PBE+D3(BJ) gives a 2D sheet of monoclinic Hf₃S₄Se₂ [Cm] (1 layer) (remark: doubtful) a CBM effective mass of 0.38 m0.

DFT (LDA) predicts that monoclinic MgCdZn₂Si₂O₈ [C2] has a CBM effective mass of 0.35 m0.

DFT-PBE predicts that Na4SeSO8 [F222] has a CBM effective mass of 0.79 m0.

PBE+D3(BJ) gives triclinic TeSe₃O₁₂ [P1̄] a CBM effective mass of 0.68 m0.

DFT-PBEsol gives monoclinic SiAs₂O₇ [P2₁/c] a CBM effective mass of 0.44 m0.

DFT-PBEsol gives a 2D sheet of Pb₈Se₅S₃ a CBM effective mass of 0.13 m0.

PBE+D3(BJ) gives a 2D sheet of CdI2-type HfS₂ (2 layers) a CBM effective mass of 0.43 m0.

DFT-PBE predicts that ScInGe2O7 [C2] has a CBM effective mass of 0.36 m0.

LDA (VWN) gives rhombohedral ScIn₂AlO₆ [R3] a CBM effective mass of 0.33 m0.

DFT-PBE predicts that tetragonal Rb₂CdI₂Cl₂ [I4/mmm] has a CBM effective mass of 0.44 m0.

SCAN gives a 2D sheet of monoclinic MoW₂S₆ [Cm] (2 layers) a CBM effective mass of 0.35 m0.

rev-vdW-DF2 predicts that a 2D sheet of rhombohedral PtSnMoSe₆ [R3] (1 layer) (remark: doubtful) has a CBM effective mass of 1.07 m0.

MS2 gives hexagonal GaS [P6₃mc] a CBM effective mass of 0.54 m0.

rVV10 predicts that a 2D sheet of α-GeS (2 layers) (remark: doubtful) has a CBM effective mass of 1.42 m0.

DFT-PBE gives orthorhombic ScTaN₂O [Cmmm] (remark: doubtful) a CBM effective mass of 0.40 m0.

DFT-PBE predicts that cubic ScF₃ [Pm3̄m] (remark: doubtful) has a CBM effective mass of 1.62 m0.